{"compound": "TiNi9Sb2", "space_group": "P4/mmm", "method": "LDA", "DOS within ~0.4 eV of E_F [states/eV per atom]": 0.661}
{"compound": "L12 CrPt3", "space_group": "Pm-3m", "system": "Bi_Pt, 1-in-24 replacement", "method": "PBEsol", "remark": "doubtful", "total magnetic moment per cell [μ_B]": 24}